[TPSS] monoclinic LuSbAs in C2: electronic DOS in a window of about ±0.4 eV centered on the Fermi energy = 0.264 states/eV per atom
[PET-OMat-S (machine-learned potential)] orthorhombic InGaAsBi in Pmm2, in the unit cell of InGaAsSb (remark: without LO-TO splitting): highest optical phonon frequency at Γ = 213 1/cm